Q: What does LAK on r2SCAN geometries give for a Ga atom (bonded to 5 O at 1.82 to 2.09 Å) in InGaZnO4 quenched into the amorphous state at 270 K ps⁻¹ (undefected host, quenched structure no. 2) (remark: such values missed their lab check; a learned potential made the glass)?
A: The C_Q (e²qQ/h) of ⁷¹Ga is -10.9 MHz.